Computed values

At the r²SCAN level, the neutral point defect B_i in tetragonal MnPd14Ag (P4/mmm) (32-atom supercell) shows a displacement d_max of the most displaced host atom of 0.090 Å.
According to r²SCAN, a neutral Y interstitial in YGaAl2 (P4/mmm) (32-atom cell) has a displacement d_max of the most displaced host atom of 0.732 Å.
At the r²SCAN level, the neutral point defect B_i in orthorhombic TaNiP (Pnma) (24-atom supercell) shows a displacement d_max of the most displaced host atom of 0.285 Å.
At the r2SCAN+D3(BJ) level, a neutral Zr interstitial in HfZr2TaSe8 (C2/m) (24-atom cell) shows a displacement d_max of the most displaced host atom of 0.356 Å.
At the r²SCAN level, the neutral point defect v_P (site 5 of 7) in monoclinic Ga4B3P7 (Cm) (42-atom supercell) shows a displacement d_max of the most displaced host atom of 0.377 Å.
According to r²SCAN, the neutral point defect C_i in tetragonal Ba2LaTi2O7 (I4/mmm) (24-atom supercell) has a displacement d_max of the most displaced host atom of 1.569 Å.
According to r²SCAN, the neutral point defect Cu_i in monoclinic Co2AgCu2Al5 (Cm) (30-atom supercell) has a displacement d_max of the most displaced host atom of 0.309 Å.
According to r²SCAN, the neutral point defect P_i in rhombohedral Y8P3Se4S (R-3m) (32-atom supercell) has a displacement d_max of the most displaced host atom of 2.384 Å.